DFT results

SrMg2Bi2(0001)/CuAlS2(110) interface, coincidence cell 2 | r²SCAN+rVV10 | work of separation W_sep 0.599 J m⁻² | shortest interfacial contact distance 2.40 Å | dipole potential step across the interface -1.30 eV
Bi(0001) on Ga2O3(100) (β-gallia structure) | r²SCAN+rVV10 (remark: this method failed a lab check: a work of adhesion's change between two substrates) | work of separation W_sep 0.360 J m⁻² | work of adhesion (capped at twice the metal surface energy) 0.357 J m⁻² | contact angle θ 81.4 °
Pb3Y5 in P63/mcm, hexagonal, (0001) surface plane | DFT (r2SCAN) | electron work function 2.72 eV
Ta(110)/cubic ZrO2(110) interface, coincidence cell 3 | r²SCAN+rVV10 | shortest interfacial contact distance 1.96 Å | dipole potential step across the interface 2.36 eV
GaAsSb (18.75% Sb)/GaAs heterojunction, strained to GaAs (001) | HSE06+SOC | conduction-band offset (GaAs minus GaAs0.8125Sb0.1875) 0.00998 eV | valence-band offset (GaAs0.8125Sb0.1875 minus GaAs) 0.305 eV | computed band gap of GaAs0.8125Sb0.1875 0.989 eV | computed band gap of GaAs 1.30 eV
Co2FeSi(110)/CuAu3(110) interface | r²SCAN+rVV10 | work of separation W_sep 3.05 J m⁻² | shortest interfacial contact distance 2.62 Å | work function of Co2FeSi minus that of CuAu3 -0.204 eV
Fm-3m LiCl(100) on F-43m BeSe(100) | r²SCAN+rVV10 | work of separation W_sep 0.602 J m⁻² | shortest interfacial contact distance 2.12 Å | dipole potential step across the interface -1.86 eV
InAsSb (68.75% Sb)/InAsSb (56.25% Sb) heterojunction, strained to InAs0.4375Sb0.5625 (001) | HSE06+SOC (remark: a layer has next to no gap) | valence-band offset (InAs0.3125Sb0.6875 minus InAs0.4375Sb0.5625) 0.111 eV | computed band gap of InAs0.4375Sb0.5625 0.0143 eV
Mo(100)/ZnF2(100) Schottky contact | r²SCAN+rVV10 with HSE06 band edges (remark: this method failed a lab check: a barrier's change between two metals on one substrate) | n-type SBH 1.24 eV | p-type SBH 4.92 eV
ZnIn2Se4(100) grown on MgO(100) | r²SCAN+rVV10 with HSE06 band edges | valence-band offset (ZnIn2Se4 minus MgO) -0.519 eV | conduction-band offset (ZnIn2Se4 minus MgO) -5.40 eV
P63/mmc Tm(0001) on R-3m As(0001) | r²SCAN+rVV10 | work of separation W_sep 2.77 J m⁻² | shortest interfacial contact distance 2.67 Å | work function of Tm minus that of As -1.10 eV
C2/c MgGeO3(11-1) on P-6m2 GaSe(0001) | r²SCAN+rVV10 | work of separation W_sep 0.329 J m⁻² | shortest interfacial contact distance 3.15 Å | dipole potential step across the interface 0.171 eV